* chemisorbed O on 1 ML Ru/Pt(111) after dosing 30 L of O2 at 200 K: kinetic Monte Carlo on the mean of r2SCAN and BEEF-vdW θ_O 0.89 ML
* a Σ19(116) grain boundary in Cu with C in hole 1 and C in hole 2 and C for its roomy atom: PET-MAD (a learned potential) segregation energy normalised per defect -0.847 eV, boundary energy γ -0.249 J m-2, excess volume per unit grain boundary area 0.683 Å
* silicon atom jump along the Si⁺–Si⁺–O linkage at the SiO2/Si(111) interface (model A, entry no. 16, Si–Si distance of 2.30 Å, Si–O–Si bond angle of 135°): HSE06 (VASP, on relaxed structures) energy of formation relative to the atom in the silicon crystal 3.35 eV, migration barrier height ΔE_m 0.882 eV
* wide sample 1 of an amorphous Ti0.50Si0.50 contact on Si with P at interstitial site 1 of the film (neighbours: 3 Ti, 6 Si): r2SCAN (VASP, relaxed) bulk-to-site segregation energy 0.503 eV, electron Schottky barrier shift Δφ_Bn 0.0137 eV, ΔV on dopant incorporation 17.1 Å³
* Σ = 3 (111) boundary in molybdenum with S_Mo at the site of small free volume: LDA (SIESTA, on a learned potential's structure, single-ζ) RA 1.166 fΩ m²
* Ga_Si at the a-Ti0.50(Si,Ge)0.50/Si0.5Ge0.5 contact (sample 17, plane 3, site 1, neighbours: 3 Ge, 1 Si): r2SCAN (VASP, relaxed) bulk-to-site segregation energy -0.279 eV, electron Schottky barrier shift Δφ_Bn 0.553 eV, ΔV on dopant incorporation -1.51 Å³
* gallium diffusion along the Si³⁺–O–Si⁴⁺ bridge (no. 5, bond angle 134°) in SiO2/Si(001) interface model A: PET-MAD (a learned potential) hop reaction energy (E_FS − E_IS) 3.15 eV, migration barrier height ΔE_m 3.25 eV
* sample 4 of the a-Ti0.33(Si,Ge)0.67/Si0.5Ge0.5 contact stack with Al in place of Ge in the film (site 4, coordination shell of 2 Ti, 3 Ge and 1 Si): r2SCAN (VASP, relaxed) bulk-to-site segregation energy -1.04 eV, electron Schottky barrier shift Δφ_Bn 0.00417 eV, ΔV on dopant incorporation -0.355 Å³
* aluminum incorporated in the film on the silicon site surrounded by 7 titanium and 1 silicon atoms (site 5) in sample 9 of silicon contacted with amorphous Ti0.50Si0.50: DFT (r2SCAN) ΔV on dopant incorporation 2.45 Å³, remaining energy difference once the dopant is removed 0.00022 eV, unsigned residual change in volume following dopant removal 0.023 Å³
* (20-21) grain boundary in Ru with vacancies at both the loose site and the tight site: PET-MAD (a learned potential) segregation energy normalised per defect -1.08 eV, boundary energy γ 2.40 J m-2, excess volume per unit grain boundary area 0.478 Å
* a Σ7(123) grain boundary in W with O for its roomy atom: PET-MAD (a learned potential) segregation energy normalised per defect -3.76 eV, excess volume per unit grain boundary area 0.570 Å
* Σ9(221) Cu grain boundary with the atoms at the expanded site and the compressed site removed: LDA (SIESTA, on a learned potential's structure, single-ζ) RA 0.182 fΩ m²
* S-segregated Σ5(210) boundary in Rh (interstitial position 1): r2SCAN (CP2K, on a learned potential's structure) RA 0.5438 fΩ m²
* AlF insertion into H3Ge-Cl: OrbMol (a learned potential, on PBE0 structures) binding energy E_b of the complex 18.45 kJ/mol, insertion barrier ΔE‡ 60.62 kJ/mol, Δ_rE -156.46 kJ/mol
* P_Si at the a-Ti0.33(Si,Ge)0.67/Si0.5Ge0.5 contact (sample 3, plane 3, site 1, neighbours: 1 Ge, 3 Si): HSE06+SOC bulk-to-site segregation energy -0.849 eV, electron Schottky barrier shift Δφ_Bn -0.798 eV
* free HF2Si-OSiF3: OrbMol (a learned potential, on PBE0 structures) dissociation energy of the Si–O bond 6.415 eV, reaction energy with an F atom -0.378 eV
* Ru (20-23) GB with O_i (site 1) + O_i (site 2) + O_i (site 3): PET-MAD (a learned potential) segregation energy normalised per defect -1.38 eV, boundary energy γ -0.691 J m-2, excess volume per unit grain boundary area 0.852 Å
* sample 7 of the contact of amorphous Ti0.50Si0.50 on silicon with Si replaced by Ga at plane 3, site 1 (4 Si neighbours): HSE06+SOC bulk-to-site segregation energy -1.07 eV, electron Schottky barrier shift Δφ_Bn 0.481 eV
* S_Si on the film side of the a-Ti0.50Si0.50/Si contact (sample 13, site 12, coordinated by 7 Ti): DFT (r2SCAN) ΔV on dopant incorporation 1.26 Å³, remaining energy difference once the dopant is removed -0.00058 eV, unsigned residual change in volume following dopant removal 0.73 Å³
* S-segregated Σ5(210) boundary in Cu (interstitial position 1): PET-MAD (a learned potential) segregation energy normalised per defect -1.01 eV, boundary energy γ -0.166 J m-2, excess volume per unit grain boundary area 1.27 Å
* Pt hopping along O-Si⁴⁺-O at a Si(001)/SiO2 interface, model A (around 16: Si-O-Si 140° and 162°): HSE06 (CP2K, on relaxed structures) energy of formation relative to the atom in the silicon crystal 2.07 eV, migration barrier height ΔE_m 2.31 eV
* O hop across the O-Si⁴⁺-O unit at site 79 (Si-O-Si bridges of 137° and 138°) in model A of amorphous SiO2: PET-MAD (a learned potential) hop reaction energy (E_FS − E_IS) -0.219 eV, migration barrier height ΔE_m 1.85 eV
* Ge migration along O-Si⁴⁺-O at the Si(001)/SiO2 interface under -7.0% strain (model A, around site 4, Si-O-Si angles 126° and 162°): PET-MAD (a learned potential) energy of formation relative to the atom in the silicon crystal 4.36 eV, hop reaction energy (E_FS − E_IS) 0.492 eV
* Ca hopping along O-Si⁴⁺-S(for O) in amorphous SiO2, model A (around 111: Si-O-Si 150° and 136°) with charge +2: PET-MAD (a learned potential) E_f (relative to the atom in c-Si and the same-charge host) -1.22 eV, hop reaction energy (E_FS − E_IS) -2.90 eV
* Se_Ge in the film at the a-Ti0.50(Si,Ge)0.50/Si0.5Ge0.5 interface (sample 17, site 1, neighbors: 3 Ge, 1 Si): PET-MAD (a learned potential, unrelaxed) bulk-to-site segregation energy -1.33 eV
* Σ3(111) grain boundary in Ir with H at interstitial site 1 and substitutional C at the tight site: PET-MAD (a learned potential) segregation energy normalised per defect -0.533 eV, boundary energy γ -2.60 J m-2, excess volume per unit grain boundary area 1.39 Å
* C-segregated Σ5(310) boundary in Mo (interstitial position 1): LDA (CP2K, unrelaxed, basis: double-ζ polarised, mesh ang: 28, reach ang: 12, transmission mesh ang: 130) RA 1.233 fΩ m²
* Si hopping along O-Ge(for Si⁴⁺)-O in amorphous SiO2, model E (around 32: Si-O-Si 120° and 133°) at +1.5% strain: PET-MAD (a learned potential) hop reaction energy (E_FS − E_IS) -1.01 eV, migration barrier height ΔE_m 0.615 eV
* Al(OH) insertion into H3Ge-NHSiH3: CCSD(T) (PySCF, jul-cc-pV(D+d)Z) binding energy E_b of the complex 31.80 kJ/mol, insertion barrier ΔE‡ 45.57 kJ/mol, Δ_rE -166.63 kJ/mol
* substitutional Se on Si site 1 (1 Mo and 4 Si neighbors) in layer 1 of the a-Mo0.33Si0.67/Si interface (sample 1): DFT (r2SCAN) ΔV on dopant incorporation 6.20 Å³, remaining energy difference once the dopant is removed 0.0017 eV, unsigned residual change in volume following dopant removal 0.31 Å³
* O* on the Os(0001)-supported Rh monolayer with +1.6% applied strain: PET-MAD (a learned potential) adsorption energy ΔE_O at θ = 1/4 ML -2.83 eV, differential adsorption energy of oxygen on going from 1/4 to 1/2 monolayer -2.36 eV, differential O adsorption energy from 1/2 to 1 ML -1.47 eV, surface-normal vibrational wavenumber of O at 1/4 ML 446 1/cm
* S hopping along O-Si⁴⁺-O in amorphous SiO2, model C (around 138: Si-O-Si 162° and 117°): PET-MAD (a learned potential) energy of formation relative to the atom in the silicon crystal 3.32 eV, hop reaction energy (E_FS − E_IS) -2.41 eV